O8TaTi3 (#1) by r2SCAN+U => energy above hull (E_hull) 11 meV atom⁻¹, crystallographic density Dx 5.82 g/cc, ΔEf with SOC -3.258 eV atom⁻¹
FeGeLa2O6 (#2) by r2SCAN+U => energy offset ΔE to the next same-spin valence band 1.09 eV